First-principles data

Compound & Case & Functional & Remark & Result \\
\hline
NiAl(110) (clean surface) & surface Al atom (bonded to 6 Ni and 3 Al, and to O and C of the adsorbate; 0.1 Å above the adsorbate-free surface's top heavy atom; one of 2 alike) beside intact adsorbed Mo(CO)6, surface coverage 1.08 nm⁻² & RPBE ΔSCF on r2SCAN+rVV10 geometries & its lab check passed, but had no case like this; at best metastable, as a reacted form is lower & core-level Al 2p3/2 binding-energy shift (relative to the substrate's own line) 0.55 eV \\
diamond-cubic germanium & substitutional Au (Au$_\text{Ge}$), q = -1 & HSE06 hybrid DFT & rough, as its electronic state depends on the k-points; the force constants are rough & stretching force constant between Au and Ge (the 4 nearest Ge) 6.6 eV/Å² \\
F-passivated 2×1 Si(100) surface with each dimer atom capped by a single F & one impact of a neutral 25 eV Ar atom, incident along the normal, aimed at a point 0.1 Å from the highest Si atom, on a line that passes 0.59 Å from F 1.5 Å above the top and 0.10 Å from Si at the top, slab at 0 K, at the moment of the greatest force on the projectile & r2SCAN+rVV10 on r2SCAN geometries & not checked against measurements; one trajectory, not a mean & potential energy (relative to the slab at rest and the projectile far away) 8.43 eV \\
hexagonal gallium(III) nitride & S–F defect pair (S$_\text{N}$–F$_\text{i}$), charge 0, atom: Ga with 3 N at 1.92 to 1.93 Å and 1 S at 2.28 Å, 2.3 Å from the defect & PBEsol ΔSCF on r2SCAN geometries & such values missed their lab check, which had only other elements & core-level Ga 2p binding-energy shift (relative to the perfect crystal) 0.31 eV \\
isolated neutral Be–Br atom pair & vs. E$_{cm}$, classical scattering on the repulsive part of V(r), lowest state found & scalar-relativistic ωB97M-V & not checked against measurements & momentum-transfer cross section (at 100 eV) 2.19 Å²; momentum-transfer cross section (at 300 eV) 1.11 Å²; momentum-transfer cross section (at 1000 eV) 0.476 Å²; momentum-transfer cross section (at 3000 eV) 0.181 Å² \\
amorphous indium gallium zinc oxide with an atomic ratio of In:Ga:Zn = 10:1:1 & In atom (bonded to 6 O; 3.61 Å from the defect) at interstitial H (charge -1; as H on metal; nearest metals In at 1.9 Å, In at 2.2 Å, In at 2.6 Å, In at 3.2 Å and In at 3.3 Å) & LAK on r2SCAN geometries & such values missed their lab check, which had only other elements; a learned potential made the glass; usually not the lowest form at this charge & quadrupole coupling C_Q of ¹¹⁵In 175 MHz \\
a-InGaZnO$_4$ (cooling rate 3 K/ps) & In atom (neighbours O at 2.05, 2.08, 2.08, 2.27 and 2.48 Å; nearest metal In at 3.17 Å; 4.04 Å from the defect) at an O vacancy (charge +1; the missing O was bonded to 2 In and 1 Zn; nearest metals In at 2.0 Å, In at 2.1 Å, Zn at 2.1 Å, Ga at 2.9 Å and Zn at 3.4 Å) & LAK on r2SCAN geometries & not checked against measurements; a learned potential made the glass; the isotropic part lacks core polarization; this form is never the stable one in HSE06 & isotropic ¹¹⁵In hyperfine coupling 121 MHz; principal ¹¹⁵In hyperfine value (smallest in size) 117 MHz; principal ¹¹⁵In hyperfine value (middle in size) 117 MHz; principal ¹¹⁵In hyperfine value (largest in size) 129 MHz \\
Al substituting for Co at the Σ9 (221)[1-10] symmetric tilt grain boundary in fluorite CoSi2 & one segregated atom for every 1.27 nm² of boundary & DFT (PBEsol) & not checked against measurements; the fracture surfaces are metastable & Rice-Wang change in the work of separation per solute atom (negative if embrittling) (solute left where the cleavage finds it) -0.64 eV \\
EtNH2 adsorbed on a free monolayer of MoS2 & coverage 0.72 × 10¹⁴ cm⁻², molecular state & HSE06-D3//r2SCAN+rVV10 & not checked against measurements & adsorption energy (negative if bound) -0.40 eV \\
free-standing (111) slab of nonpolar orthorhombic (Pbcn) ZrO$_2$ with 5 cation layers & indexed with a = 5.0 Å, b = 5.6 Å, c = 5.2 Å, no adsorbates & r2SCAN+rVV10 & not checked against measurements; the Pbcn crystal isn't quite a minimum; it may have no barrier to the lower form; only metastable & spacing between cation layers 1 and 2 (counted from the surface, mean of both faces) 3.045 Å; spacing between cation layers 2 and 3 (counted from the surface, mean of both faces) 3.050 Å \\
In substituting for one Mo atom at a depth of 2.4 Å in Si-terminated Mo$_3$Si(110) & - & RPBE on rescaled rev-vdW-DF2 geometries & the same calculation in rev-vdW-DF2 missed its lab check on pure metals & substitution energy (In taken from gaseous InH3 minus 3/2 H2, Mo returned to solid Mo) 1.15 eV; segregation energy (from the like site 4.1 Å deep, negative if this site is favored) -0.07 eV \\
Si0.5Ge0.5(100)-(2×1), with one H on each dimer atom & etch step (*Si)2(*SiH)GeF + HF(g) → (*Si)(*SiH)GeF2 + *SiH (HF breaking the Ge-Si back bond), at a site where one Ge atom starts bonded to F at 1.76, Si at 2.40, Si at 2.41, Si at 2.45 Å, 1.22 nm² cell & RPBE//r2SCAN+rVV10 & r2SCAN+rVV10 missed its lab check on barriers; one random arrangement of the alloy & activation barrier (from the adsorbed state) 1.78 eV; transition-state energy (relative to the separated reactants) 1.59 eV; reverse barrier 1.30 eV \\